Within RPBE//rev-vdW-DF2, SiF₂ on the (211) surface of iridium (remark: the same calculation in rev-vdW-DF2 missed its lab check on binding energies) is found to have a harmonic Gibbs free energy of adsorption at 10 Pa and 200 °C of -1.57 eV, a harmonic Gibbs free energy of adsorption at 10 Pa and 300 °C of -1.32 eV and a harmonic Gibbs free energy of adsorption at 10 Pa and 400 °C of -1.07 eV.

An O atom (bonded to 1 In, 1 Ga and 2 Zn at 1.95 to 2.25 Å) in a-InGaZnO₄ cooled at a rate of 270 × 10¹² K/s (defect-free, quenched sample 5) was studied in HSE06 on r2SCAN geometries (remark: such values missed their lab check; a learned potential made the glass), where its ¹⁷O quadrupolar coupling constant C_Q equals 1.98 MHz.

Within DD-PBE0 on HSE06 geometries, a nearest-neighbor V_O–Cl_O pair in baddeleyite (ZrO₂) (charge -2, spin 1/2, on the O site with 4 Zr at a mean 2.21 Å and the O site with 3 Zr at a mean 2.09 Å, about C1 symmetry, nucleus: Zr with 7 O at 2.06 to 2.25 Å, 3.44 Å from the atom with the most spin) (remark: not checked against measurements) is found to have a ⁹¹Zr nuclear quadrupole coupling constant (NQCC) of -26.4 MHz.

The reaction SiMe3(NHSiMe3) → hmds* + H* (by N-H scission, opening one of the surface's Si-O bonds; SiMe3(NHSiMe3) = hexamethyldisilazane) on amorphous SiO₂ with 4.1 OH per 100 Å² of surface (1.45 nm² cell, gas at 10 Pa) was studied in transition-state theory on r2SCAN+rVV10 (remark: this method missed its lab check on sticking probabilities; one patch of a glass that a learned potential made; the adsorbed and transition states count from slightly different forms of the surface; the slab has a lower form; with estimated vibrations), where its log10(A / s⁻¹) for the reaction from the adsorbed state at 250 °C equals 11.4 and its base-10 logarithm of the unimolecular rate constant from the adsorbed state in s⁻¹ at 250 °C equals -1.2.